When gaseous Ir(MeCp)(C2H4)2⁻ (doublet, anion of: bis(ethylene)(methylcyclopentadienyl)iridium) is calculated with ωB97X-D3(BJ) (remark: the ion is at best metastable), the length of the shortest bond between central Ir and ligand C is 2.070 Å, the maximum Ir–C distance (central atom to ligand) is 2.745 Å, the C2H4-Ir-C2H4 angle is 100 degrees, the smallest C2H4-Ir-MeCp angle is 126 degrees and the largest C2H4-Ir-MeCp angle is 134 degrees.
We ran DD-r²SCAN on the Ir interstitial in quartz (silica) (P3_221, no. 154) (in its lowest form at each charge) (remark: not checked against measurements) and found that its ΔV_rel (q = +1, EF = EV) is 22.6 Å³ and its relaxation volume of the defect with charge +1, electron chemical potential at the CBM is 43.3 Å³.
We ran DD-r²SCAN on a Re substitutional in C (carbon) (Fd-3m, no. 227) (in its lowest form at each charge) and found that its principal value of the isotropic elastic dipole tensor, P, for q = -1 and EF = E_VBM (positive = expansive) is 43.2 eV.
We ran ωB97M-V//ωB97X-D3(BJ) on the gas-phase DEA process e⁻ + Rh(NO) → Rh + NO⁻ (remark: not checked against measurements; unsure, as CCSD(T) disagrees; a ground state's spin is unsure; an atom's spin-orbit lowering may be too small) and found that its 0 K thermochemical threshold energy is 2.14 eV.
When the reaction Si-O + HF → Si-F + H-O of one molecule with one Si-O bond in hydrogen-free a-SiOC containing 9 at.% carbon (Si42C10O64 cell) (at the bond with the lowest transition state found) is calculated with PBE0-D3(BJ) on r²SCAN+rVV10 geometries (remark: barely checked against measurements; the glass is a bond-switching model; probably about 0.2 eV too low, to judge by coupled cluster on molecules), the barrier height from the molecule's lowest-energy configuration adjacent to the bond is 0.42 eV.
We ran transition-state theory on rev-vdW-DF2//r²SCAN+rVV10 on the reaction [C5H7O2]* + Hf(NMe2)4 → NMe2* + [C5H7O2]Hf(NMe2)3 (Hf(NMe2)4 = tetrakis(dimethylamido)hafnium) at a full inhibitor layer of acetylacetone (enol) (bound by Hacac + NH2* → C5H7O2* + NH3; 3.4 per nm²) on amorphous Si3N4 with 4.3 NH2 and 4.3 NH per nm² (1.16 nm² cell, gas at 10 Pa) (remark: not checked against measurements; from a constrained structure, not a true saddle; its edge-sharing tetrahedra may be unusually reactive; one patch of a glass that a learned potential made; other bonds change too; the slab has a lower form; with estimated vibrations) and found that its Arrhenius activation energy at 250 °C, relative to the adsorbed state is 5.63 eV, its log10(k/s⁻¹) from the adsorbed state at 250 °C is -41.1 and its log10 of the reactive sticking coefficient at 250 °C is -57.1.
We ran DFT (r2SCAN) on layered hexagonal (held flat) GaN with In on 33.3% of the cation sites (clamped to the wurtzite phase's (0001) plane at -1% biaxial strain, one quasi-random Ga32In16N48 cell) (remark: not checked against measurements) and found that its cell parameter a is 3.271 Å and its cell parameter c is 5.533 Å.
We ran HSE06 on r²SCAN geometries on a Zn atom (bonded to 4 O and 1 H; to 4 O without the defect; 2.02 Å from the defect) at interstitial H (charge -1; as H on metal; nearest metals Ga at 1.6 Å, Zn at 2.0 Å, Ga at 2.6 Å, Zn at 3.1 Å and In at 3.2 Å) in reduced-density amorphous InGaZnO4 (ρ = 5.53 g cm⁻³) (remark: such values missed their lab check; a learned potential made the glass; usually not the lowest form at this charge) and found that its ⁶⁷Zn NQCC (C_Q) is -23.8 MHz.